1. AgNiPS4 in P21/c: r2SCAN+rVV10 calculated band gap 1.36 eV
2. TaScFeO5 in Pbca: r2SCAN+U formation energy -3.03 eV per atom